DFT results

1. tetragonal CaMg8Ag4 intermetallic (I4/mmm, no. 139): Meep, on r2SCAN polarization extinction ratio (PER) of the wire grid at 193 nm -0.9 dB, wire-grid polarizer transmittance at 193 nm 16 %
2. rhombohedral La2AsI2 (R-3m, no. 166): Meep, on r2SCAN polarization extinction ratio (PER) of the wire grid at 193 nm 29.0 dB, wire-grid polarizer transmittance at 193 nm 27 %
3. Sr5Ge2N6 (C2/c), gap: HSE06, wavelength: 193, period: 100, width: 30, height: 150: Meep, on r2SCAN with the gap of HSE06 polarization extinction ratio (PER) of the wire grid at 193 nm 41.7 dB, wire-grid polarizer transmittance at 193 nm 27 %
4. hexagonal sodium platinum sulfide NaPt2S3 (P63mc, no. 186): Meep, on r2SCAN with the gap of HSE06 polarization extinction ratio (PER) of the wire grid at 193 nm 48.1 dB, wire-grid polarizer transmittance at 193 nm 28 %
5. sphalerite (zinc sulfide): Meep, on r2SCAN+rVV10 with the gap of HSE06 polarization extinction ratio (PER) of the wire grid at 193 nm 24.7 dB, wire-grid polarizer transmittance at 193 nm 8 %
6. monoclinic ZnSb2O4 (zinc antimonite) (P21/c, no. 14): Meep, on r2SCAN+rVV10 with the gap of HSE06 polarization extinction ratio (PER) of the wire grid at 193 nm 40.9 dB, wire-grid polarizer transmittance at 193 nm 28 %
7. LiCuFeSnS4 (I-4), gap: HSE06, wavelength: 193, period: 100, width: 30, height: 150: Meep, on r2SCAN+U with the gap of HSE06 polarization extinction ratio (PER) of the wire grid at 193 nm 34.4 dB, wire-grid polarizer transmittance at 193 nm 28 %
8. delafossite CuAlO2 (R-3m): Meep, on r2SCAN+U with the gap of HSE06 polarization extinction ratio (PER) of the wire grid at 193 nm 14.7 dB, wire-grid polarizer transmittance at 193 nm 25 %